Simulation summary

crystal, space group, case, functional, result
wurtzite GaN, P63mc, "Ge on Ga's site next to a vacancy of Ga, charge -1, spin 1/2, about Cs symmetry, nucleus: N with 3 Ga at 1.92 Å, with the most spin", PBEsol on HSE06 geometries, isotropic hyperfine parameter A_iso of ¹⁴N 23.6 MHz; ¹⁴N anisotropic hyperfine constant b (A∥ = a + 2b) 27.5 MHz; ¹⁴N nuclear quadrupole coupling constant 2.03 MHz; net unpaired spin inside the atomic Voronoi polyhedron 0.602 electrons
beta-Si3N4, P63/m, "N-site O complexed with a missing N atom, charge -1, spin 1/2, on the N site with 3 Si at a mean 1.73 Å and the N site with 3 Si at a mean 1.74 Å, about Cs symmetry, nucleus: N with 3 Si at 1.72 to 1.78 Å, 3.28 Å from the atom with the most spin, mean of 2 alike", HSE06, isotropic hyperfine parameter A_iso of ¹⁴N 7.15 MHz; ¹⁴N anisotropic hyperfine constant b (A∥ = a + 2b) 1.06 MHz; ¹⁴N nuclear quadrupole coupling constant -2.48 MHz; asymmetry parameter of the electric-field-gradient (EFG) tensor 0.14; net unpaired spin inside the atomic Voronoi polyhedron 0.028 electrons; integrated s spin density inside the atomic PAW sphere 0.002 electrons
wurtzite AlN, -, "Al-site B complexed with a missing Al atom, charge -2, spin 1/2, about C1 symmetry, nucleus: N with 4 Al at 1.88 to 1.90 Å, 2.91 Å from the atom with the most spin", HSE06, isotropic hyperfine parameter A_iso of ¹⁴N 2.64 MHz; ¹⁴N anisotropic hyperfine constant b (A∥ = a + 2b) 1.40 MHz; ¹⁴N nuclear quadrupole coupling constant -0.07 MHz; net unpaired spin inside the atomic Voronoi polyhedron 0.022 electrons; integrated s spin density inside the atomic PAW sphere 0.001 electrons; integrated p spin density inside the atomic PAW sphere 0.016 electrons